Calculated properties

F3 Ti1 (Pm-3m), Zr_Ti, 1 in 8; r2SCAN+rVV10 (remark: doubtful: the run may have ended in a false, metastable or unconverged electronic or spin state); DOS within ~0.4 eV of EF 0.487 states/eV per atom; spin polarisation near the Fermi level 99.92 %
Cr2 Mn3 V1 (P4/mmm); r2SCAN; DOS within ~0.2 eV of EF 1.202 states/eV per atom
Fe5Co4Ge (C2/m), (100) surface, 23.0 Å film; r2SCAN; average nearest-neighbor distance 2.423 Å; distance between the top and bottom atomic planes of the slab 21.93 Å; minimum interatomic distance 2.370 Å
In1 Se2 Y1 (R3m); HISS; computed Eg 1.35 eV
In5As3S3 (Pm), Zn substituting for In (next to 4 As), 1 in 15; r2SCAN+D3(BJ) (remark: doubtful: it includes the strain energy of another functional's geometry); substitution energy E_sub 0.74 eV
CsFe2Se3 (Cmcm); PBEsol+DMFT; largest screened d-shell local moment in the paramagnetic phase 0.901 μ_B; max. d-shell μ_inst 2.020 μ_B; m*/m_band 2.193
In3 Mg12 Rh1 (P4/mmm), neutral H_i, 32-atom cell; HSE12s; DOS within ~0.4 eV of EF 0.362 states/eV per atom
IrO3 (R-3c), (11-20) surface, 12.0 Å film; r2SCAN; DOS within ~0.2 eV of EF 0.492 states/eV per atom
Al3 Ga2 Zn2 (C2/m); PBEsol (remark: without LO-TO splitting); maximum zone-center phonon frequency (no LO-TO splitting) 281 cm-1
Cu2 Ti1(10-10) surface (P63/mmc), 4.2 Å film; r2SCAN; average nearest-neighbor distance 2.432 Å; distance between the top and bottom atomic planes of the slab 2.879 Å; minimum interatomic distance 2.376 Å
Cs2ZnSi (Cmcm), neutral Cs vacancy, 32-atom cell; PBEsol (remark: doubtful: the moment doesn't fit the electron count, so bands are partly filled on this k-mesh); net μ_spin per cell 0.743 μ_B; maximum spin magnetic moment on a single atom 0.044 μ_B
TaTi2Sn2Se10 (C2/m), sheet, 2 layers; HSE06+D3(BJ); WF 5.42 eV
O11 Sr1 Ta2 V2 (Cm), Re_Ta (site 2 of 2), 1 in 4; r2SCAN; unit-cell edge length a 9.502 Å; b 5.533 Å; c 9.513 Å; avg. dopant–NN distance (6 neighbors) 1.927 Å; relative variation of the volume per atom -0.707 %
O9 Sc1 Sr3 Ta2 (P-3m1), neutral Sc_Sr (site 1 of 2), 30-atom cell; BEEF-vdW; DOS within ~0.4 eV of EF 0.347 states/eV per atom
O1 Si3 Ti5 (P63/mcm), neutral V_O, 36-atom cell; OFR2; DOS within ~0.4 eV of EF 0.567 states/eV per atom
Al2 Fe3 Si1 (P63/mmc); HISS; net magnetic moment μ 1.08 μ_B/atom
I2 Nb1 Se2 (C2/m), nanosheet, 1 layer; rev-vdW-DF2; ionization potential (IP) 5.35 eV
orthorhombic gersdorffite (NiAsS), (100) facet, 5.6 Å film; PBEsol; WF 4.98 eV
Ir1 La2 Mg4 Rh1 (Amm2); HSE06; DOS within ~0.2 eV of EF 0.545 states/eV per atom
Al2 Si1 Te1(110) surface (I-42d), 10.5 Å film; optB88-vdW; ionization potential (IP) 5.02 eV
Ga5NP3As (R3m), (11-20) surface, 3.8 Å film; PBEsol; γ_surf 0.48 J m⁻²
Pd7 Y1 (Fm-3m), Ca_Y, 1 in 4; r2SCAN+SOC; DOS within ~0.4 eV of EF 1.042 states/eV per atom
ordered AgGaTe1.5Se0.5 (Fmm2); N12; formation energy -0.25 eV atom⁻¹
ordered SnS1.5Te0.5, neutral V_Sn (next to 5 S and 1 Te) in a sheet, 36-atom cell; r2SCAN; separation of the outermost nuclei along the surface normal 3.836 Å; mean outward displacement of first-shell atoms from the defect site -0.288 Å; displacement d_max of the most displaced host atom 2.481 Å